Computed values

crystal	space group	system	method	remark	surface energy [J/m2]
Fe2P-type Pt2Ge	P-62m	(10-10) surface, 11.8 Å film	MACE-MPA-0 (machine-learned potential)	-	1.22
RuCuAl4	I422	(100) surface, 5.9 Å film	GGA-PBEsol	-	1.88
Zr5C2N3(100) surface	C2/m	7.3 Å film	r²SCAN	doubtful: it includes the strain energy of another functional's geometry	2.03
cubic double perovskite TaYBa2O6(110) surface	-	6.0 Å film	PET-OMat-S (machine-learned potential)	-	1.17
CoB	Pnma	(001) surface, 7.7 Å film	MACE-MPA-0 (machine-learned potential)	-	2.58
AlTi(100) surface	P4/nmm	7.0 Å film	EAM (force field)	-	1.35
Zn3CdO4(010) surface	Cm	5.0 Å film	GGA-PBEsol	-	0.94
PtTe	P63/mmc	(10-10) surface, 14.6 Å film	r²SCAN	doubtful: it includes the strain energy of another functional's geometry	0.36
SnBeAs2(11-20) surface	R3m	5.9 Å film	PET-MAD-S 1.6 (machine-learned potential)	-	0.76
Na3Cl2Br(11-20) surface	P-6m2	4.0 Å film	GGA-PBE	-	0.15
AlIn2As2Sb(100) surface	Imm2	4.4 Å film	PET-OMAD-S+D3(BJ) (machine-learned potential)	-	0.70
CuRh2(101) surface	I4/mcm	3.7 Å film	MACE-MPA-0 (machine-learned potential)	-	1.41